DFT results

Calculations on a Ta-for-Zr substitution in ZrMo2 Laves phase (1 of 8 replaced) with rSCAN yield a near-Fermi-level density of states (DOS, window half-width ≈ 0.4 eV) of 0.540 states/eV per atom.
With r2SCAN+SOC, we obtain for intermetallic La2Zn3Ga4Sn (C222) a near-Fermi-level density of states (DOS, window half-width ≈ 0.4 eV) of 0.272 states/eV per atom.
With r2SCAN+SOC, we obtain for a P-for-C substitution in a sheet of Nb2CSe2 (1 of 9 replaced) a near-Fermi-level density of states (DOS, window half-width ≈ 0.4 eV) of 0.217 states/eV per atom.
With HSE06, we obtain for Ag substituting for Rh in IrRhIn2 (P4/mmm) (1 in 8) a near-Fermi-level density of states (DOS, window half-width ≈ 0.4 eV) of 0.328 states/eV per atom.
With PBEsol, we obtain for neutral Ca on the Sb site (9-fold site) in CaCu6Sb4 (calcium copper antimonide) (P3) (supercell of 33 atoms) a near-Fermi-level density of states (DOS, window half-width ≈ 0.4 eV) of 0.369 states/eV per atom.
With r2SCAN, we obtain for a Mg-for-Y substitution in YB6 (yttrium boride) (Pm-3m) (1 of 8 replaced) a near-Fermi-level density of states (DOS, window half-width ≈ 0.4 eV) of 0.116 states/eV per atom.
Calculations on a Fe-for-Nb substitution in NbSi4C5 (P3m1) (1 of 7 replaced) with GAM yield a near-Fermi-level density of states (DOS, window half-width ≈ 0.4 eV) of 0.145 states/eV per atom, a net μ_spin per cell of 0.003 μB and a maximum local spin moment of 2.819 μB.
Calculations on a neutral Ti interstitial in Ti3VC3 (Cmcm) (28-atom cell) with optB88-vdW (remark: doubtful: the average over energy may be far from the value at the Fermi level itself, and can even change the other way) yield a near-Fermi-level density of states (DOS, window half-width ≈ 0.4 eV) of 0.473 states/eV per atom.
With BEEF-vdW, we obtain for a Nb-for-Ta substitution in intermetallic TaMoCo5Pt (Amm2) (1 of 4 replaced) a near-Fermi-level density of states (DOS, window half-width ≈ 0.4 eV) of 0.877 states/eV per atom, a spin polarization around the Fermi energy of -12.37 %, a net μ_spin per cell of 8.425 μB and a maximum local spin moment of 0.621 μB.
With LDA, we obtain for a Bi-for-Sn substitution (site 5 of 5) in Sn5Ge3Si4 (Pm) (1 of 10 replaced) a near-Fermi-level density of states (DOS, window half-width ≈ 0.4 eV) of 0.185 states/eV per atom.
With TASK, we obtain for BaNbNiAs2 (barium niobium nickel arsenide) (I-4m2) a near-Fermi-level density of states (DOS, window half-width ≈ 0.4 eV) of 0.577 states/eV per atom.
Calculations on SrLa2P (strontium lanthanum phosphide) (Cm) with HSE06 yield a near-Fermi-level density of states (DOS, window half-width ≈ 0.4 eV) of 1.024 states/eV per atom.
Calculations on a neutral vacant Ru site in intermetallic RuNiCuAl3 (P3m1) (supercell of 36 atoms) with r2SCAN yield a near-Fermi-level density of states (DOS, window half-width ≈ 0.4 eV) of 0.392 states/eV per atom.
With MS1, we obtain for a Pd-for-Al substitution (site 3 of 3) in intermetallic MoAl5 (P6322) (1 of 40 replaced) a near-Fermi-level density of states (DOS, window half-width ≈ 0.4 eV) of 0.235 states/eV per atom.
With HISS, we obtain for neutral P on the W site in WP2 (tungsten phosphide) (C2/m) (supercell of 36 atoms) (remark: doubtful: the average over energy may be far from the value at the Fermi level itself, and can even change the other way) a near-Fermi-level density of states (DOS, window half-width ≈ 0.4 eV) of 0.186 states/eV per atom.
With HSE06, we obtain for WMn2Si (tungsten manganese silicide) (Fm-3m) a near-Fermi-level density of states (DOS, window half-width ≈ 0.4 eV) of 0.214 states/eV per atom.
Calculations on an Al-for-Nb substitution in intermetallic NbIr (P4/mmm) (6.25% Al substitution) with optB88-vdW yield a near-Fermi-level density of states (DOS, window half-width ≈ 0.4 eV) of 0.802 states/eV per atom.
With PBEsol, we obtain for a neutral vacant C site (site 2 of 3) in Ti6Cr2C3N5 (P1) (supercell of 32 atoms) a near-Fermi-level density of states (DOS, window half-width ≈ 0.4 eV) of 0.429 states/eV per atom, a spin polarization around the Fermi energy of -0.08 %, a net μ_spin per cell of 5.345 μB and a maximum local spin moment of 1.755 μB.
With r2SCAN, we obtain for a Cd-for-Zn substitution (site 2 of 5) in intermetallic Ag3CuZn12 (P4/mmm) (4.17% Cd substitution) a near-Fermi-level density of states (DOS, window half-width ≈ 0.4 eV) of 0.270 states/eV per atom.
Calculations on neutral interstitial C in intermetallic PtAu3 (Pmm2) (supercell of 32 atoms) with HISS yield a near-Fermi-level density of states (DOS, window half-width ≈ 0.4 eV) of 0.269 states/eV per atom.
With r2SCAN, we obtain for B substituting for C (site 1 of 2) in β-Nb2C (P-31m) (8.33% B) a near-Fermi-level density of states (DOS, window half-width ≈ 0.4 eV) of 0.473 states/eV per atom.
With HSE03, we obtain for a neutral vacant W site (site 2 of 3) in NbW3S3Se5 (Cm) (supercell of 24 atoms) (remark: doubtful: the cell, or its vacuum, may be too small for this result) a near-Fermi-level density of states (DOS, window half-width ≈ 0.4 eV) of 0.077 states/eV per atom.
Calculations on a Pt-for-Os substitution in NpOs2Si2 (neptunium osmium silicide) (I4/mmm) (1 of 10 replaced) with r2SCAN yield a near-Fermi-level density of states (DOS, window half-width ≈ 0.4 eV) of 0.570 states/eV per atom, a spin polarization around the Fermi energy of 23.45 %, a net μ_spin per cell of 18.7 μB and a maximum local spin moment of 3.590 μB.
Calculations on intermetallic RuNiAl12 (Amm2) with PBEsol yield a near-Fermi-level density of states (DOS, window half-width ≈ 0.4 eV) of 0.394 states/eV per atom.